Relaxed structures from a DFT study of the reaction SiH3CH3* → SiH2CH3* + H* on Si-terminated tetragonal MoSi2(112) precovered with 6.5 CH3 per nm²

They can include metastable forms and reference structures, such as a clean host or a free molecule. Learned potentials proposed many of the starting structures, and made any amorphous part.

A slab (C8H24Mo24Si60), relaxed in rev-vdW-DF2 with the first 48 atoms held:
116
Lattice="12.8556 0 0 -3.222 9.6417 0 0 0 27.5" pbc="T T F"
Si 3.178 3.18 6
Si 9.606 3.18 6
Si -0.039 6.394 6
Si 6.389 6.394 6
Si 3.172 9.608 6
Si 9.6 9.608 6
Si 5.609 2.397 6.673
Si 12.036 2.397 6.673
Si 2.392 5.611 6.673
Si 8.82 5.611 6.673
Si -0.825 8.825 6.673
Si 5.603 8.825 6.673
Mo 1.581 1.583 7.321
Mo 8.009 1.583 7.321
Mo 4.793 4.797 7.321
Mo 11.22 4.797 7.321
Mo 1.576 8.011 7.321
Mo 8.004 8.011 7.321
Si 3.982 0.769 7.968
Si 10.41 0.769 7.968
Si 0.765 3.983 7.968
Si 7.193 3.983 7.968
Si 3.977 7.197 7.968
Si 10.404 7.197 7.968
Si 3.196 3.199 8.641
Si 9.624 3.199 8.641
Si -0.02 6.413 8.641
Si 6.407 6.413 8.641
Si 3.191 9.627 8.641
Si 9.619 9.627 8.641
Mo 5.597 2.385 9.289
Mo 12.024 2.385 9.289
Mo 2.38 5.599 9.289
Mo 8.808 5.599 9.289
Mo -0.836 8.813 9.289
Mo 5.591 8.813 9.289
Si 1.57 1.571 9.937
Si 7.997 1.571 9.937
Si 4.781 4.785 9.937
Si 11.209 4.785 9.937
Si 1.564 7.999 9.937
Si 7.992 7.999 9.937
Si 4 0.787 10.609
Si 10.428 0.787 10.609
Si 0.784 4.001 10.609
Si 7.212 4.001 10.609
Si 3.995 7.215 10.609
Si 10.423 7.215 10.609
Mo 9.62 3.197 11.247
Mo -0.022 6.421 11.247
Mo 6.408 6.41 11.248
Mo 9.615 9.621 11.219
Mo 3.195 3.189 11.251
Mo 3.175 9.63 11.277
Si 5.669 2.324 11.862
Si 12.058 2.363 11.897
Si 2.371 5.591 11.897
Si 8.811 5.619 11.886
Si -0.862 8.828 11.922
Si 5.629 8.844 11.882
Si 4.755 4.965 12.524
Si 1.597 1.611 12.628
Si 11.217 4.782 12.725
Si 1.542 8.004 12.727
Si 8.055 8.066 12.747
Si 8.013 1.587 12.805
Mo 10.45 0.806 13.135
Mo 0.793 4.001 13.143
Mo 7.213 4.035 13.133
Mo 3.991 7.243 13.093
Mo 10.417 7.2 13.135
Mo 3.945 0.805 13.212
Si 9.594 3.18 13.806
Si -0.11 6.378 13.825
Si 6.383 6.42 13.827
Si 3.301 9.522 13.838
Si 4.955 3.143 13.988
Si 9.355 9.467 14.447
Si -0.82 2.481 14.509
Si 2.644 2.89 14.526
Si 8.92 5.582 14.511
Si 2.303 5.787 14.482
Si 5.691 8.779 14.517
Si -1.076 9.016 14.472
H 4.351 0.669 15.24
C 5.464 0.438 15.324
H 5.922 1.312 15.812
H 2.242 9.219 16.012
C -0.7 8.595 16.313
C 8.955 9.14 16.304
C 2.515 2.518 16.395
C 11.8 2.778 16.389
C 8.786 5.443 16.416
C 2.348 5.952 16.389
H 0.29 8.12 16.37
C 5.478 8.764 16.423
H -1.162 3.867 16.529
H 8.94 8.07 16.543
H 1.786 1.712 16.553
H 2.353 7.023 16.644
H 7.987 9.582 16.566
H 8.436 4.438 16.693
H -1.441 7.865 16.668
H 4.545 8.248 16.692
H 8.669 0.151 16.817
H 3.482 2.198 16.813
H 10.897 2.281 16.772
H 3.28 5.518 16.782
H 8.062 6.173 16.81
H 1.486 5.479 16.883
H 9.762 5.628 16.891
H 6.312 8.237 16.908
H -3.139 9.614 16.943
H -0.191 2.446 16.98
H 2.169 3.397 16.954
H -0.701 9.463 16.988
